{"formula": "trigonal Al3NiSc2", "sg": "P-3m1, No. 164", "xc": "PBEsol", "remark": "doubtful: the cell and its end members may not have kept one structure", "mixing energy relative to ScAl and NiAl in the Pm-3m structure [meV atom⁻¹]": 149.2}